Relaxed structures from a DFT study of the reaction CH3* → CH2* + H* (decomposition of an adsorbed fragment; the group's H moves to a surface Al atom that is two bonds from its site, and its C atom bonds to a surface As atom that is bonded to its site) at two bonded surface atoms (Al-CH3 and As-H) on otherwise clean AlAs(110)

They can include metastable forms, forms that only their symmetry keeps from distorting, and reference structures, such as a clean host or a free molecule. Many lattices were held, and may come from another functional. Learned potentials proposed many of the starting structures, and made any amorphous part.

A slab (30 Al, 30 As, 1 C and 16 H atoms), relaxed in r2SCAN+rVV10 with the first 24 atoms held:
77
Lattice="12.0183 0 0 0 11.331 0 0 0 25" pbc="T T F"
H 0 0.912 6
H 4.006 0.912 6
H 8.012 0.912 6
H 2.003 3.366 6.041
H 6.009 3.366 6.041
H 10.015 3.366 6.041
H 0 6.578 6
H 4.006 6.578 6
H 8.012 6.578 6
H 2.003 9.031 6.041
H 6.009 9.031 6.041
H 10.015 9.031 6.041
Al 0 0 7.29
Al 4.006 0 7.29
Al 8.012 0 7.29
As 2.003 4.249 7.29
As 6.009 4.249 7.29
As 10.015 4.249 7.29
Al 0 5.665 7.29
Al 4.006 5.665 7.29
Al 8.012 5.665 7.29
As 2.003 9.915 7.29
As 6.009 9.915 7.29
As 10.015 9.915 7.29
As 0.002 1.347 9.315
As 4.01 1.345 9.316
As 8.01 1.351 9.31
Al 2.008 2.757 9.254
Al 6.008 2.768 9.27
Al 10.015 2.761 9.267
As 0.004 7.016 9.31
As 4.009 6.999 9.332
As 8.014 7.006 9.318
Al 2.015 8.424 9.267
Al 6.008 8.42 9.265
Al 10.013 8.422 9.262
As 2.01 4.181 11.258
As 6.011 4.157 11.299
As 10.014 4.159 11.298
Al 4.026 5.601 11.339
Al 8.007 5.589 11.301
Al 12.011 5.588 11.279
As 2.012 9.815 11.302
As 6.02 9.813 11.294
As 10.01 9.823 11.283
Al 0.003 11.237 11.28
Al 4.02 11.24 11.284
Al 8.012 11.256 11.283
Al 2.024 2.719 13.231
As 4.041 1.353 13.288
As 8.007 1.371 13.279
As 12.016 1.353 13.281
As 8.008 7.015 13.31
As 0.004 7.062 13.26
Al 6.015 2.83 13.397
Al 10.017 2.779 13.365
As 4.019 6.974 13.36
Al 2.06 8.442 13.383
Al 5.986 8.438 13.371
Al 9.998 8.458 13.357
Al 11.864 5.253 14.818
Al 0.004 10.827 14.82
Al 4.016 10.832 14.836
Al 8.015 10.853 14.825
Al 7.979 5.158 14.873
As 2.047 4.275 15.152
Al 4.191 5.635 15.45
As 6.018 3.992 15.527
As 9.99 3.982 15.527
As 2.005 9.688 15.509
As 6.023 9.681 15.502
As 10.015 9.678 15.493
H 1.833 3.319 16.303
C 3.944 6.601 17.131
H 3.045 7.225 17.113
H 4.792 7.257 17.357
H 3.845 5.889 17.958

A slab (30 Al, 30 As, 1 C and 16 H atoms), relaxed in r2SCAN+rVV10 with the first 24 atoms held:
77
Lattice="12.0183 0 0 0 11.331 0 0 0 25" pbc="T T F"
H 0 0.912 6
H 4.006 0.912 6
H 8.012 0.912 6
H 2.003 3.366 6.041
H 6.009 3.366 6.041
H 10.015 3.366 6.041
H 0 6.578 6
H 4.006 6.578 6
H 8.012 6.578 6
H 2.003 9.031 6.041
H 6.009 9.031 6.041
H 10.015 9.031 6.041
Al 0 0 7.29
Al 4.006 0 7.29
Al 8.012 0 7.29
As 2.003 4.249 7.29
As 6.009 4.249 7.29
As 10.015 4.249 7.29
Al 0 5.665 7.29
Al 4.006 5.665 7.29
Al 8.012 5.665 7.29
As 2.003 9.915 7.29
As 6.009 9.915 7.29
As 10.015 9.915 7.29
As 0 1.344 9.322
As 4.002 1.343 9.32
As 8.014 1.349 9.307
Al 2.001 2.759 9.265
Al 6.009 2.754 9.256
Al 10.016 2.762 9.265
As 0.001 7 9.326
As 4.001 7.014 9.31
As 8.015 7.017 9.313
Al 1.994 8.426 9.272
Al 6.007 8.421 9.255
Al 10.024 8.425 9.263
As 2.004 4.185 11.284
As 6.018 4.161 11.272
As 10.011 4.154 11.291
Al 4.023 5.584 11.276
Al 8.02 5.593 11.287
Al 11.997 5.594 11.325
As 1.991 9.805 11.321
As 6.007 9.829 11.27
As 10.014 9.824 11.289
Al 3.992 11.239 11.288
Al 8.013 11.246 11.269
Al 0.001 11.255 11.303
As 4.004 7.032 13.248
As 8.016 1.347 13.258
As 0 1.386 13.313
As 4.025 1.355 13.299
Al 2.033 2.764 13.287
Al 6.025 2.785 13.327
As 8.007 7.016 13.299
As 11.991 6.97 13.333
Al 6.011 8.455 13.329
Al 9.996 2.81 13.378
Al 1.958 8.42 13.406
Al 10.032 8.442 13.356
Al 7.981 5.131 14.826
Al 4 10.813 14.826
Al 8.013 10.838 14.813
Al 12.01 10.833 14.833
Al 4.342 5.52 15.088
As 1.603 4.149 15.352
Al 11.603 5.616 15.37
As 6.034 3.923 15.488
As 9.883 3.932 15.524
As 1.995 9.677 15.524
As 6.01 9.657 15.477
As 10.007 9.671 15.493
C 2.873 5.335 16.325
H 1.41 3.03 16.35
H 2.281 6.218 16.575
H 11.805 6.523 16.659
H 3.15 4.806 17.239
